First-principles data

When an O atom (neighbours Ga at 1.87 Å (which has 4 O), Ga at 1.88 Å (4 O), Zn at 1.99 Å (4 O); 3.12 Å from the defect) at interstitial H (charge -1; as H on metal; nearest metals Ga at 1.5 Å, Zn at 2.7 Å, Ga at 2.8 Å, Ga at 3.0 Å and In at 3.0 Å) in amorphous InGaZnO4 with a low mass density of 5.24 g cm⁻³ is calculated with HSE06 on r²SCAN geometries (remark: such values missed their lab check; a learned potential made the glass; usually not the lowest form at this charge), the quadrupole coupling C_Q of ¹⁷O is 4.52 MHz and the field-gradient asymmetry η is 0.63.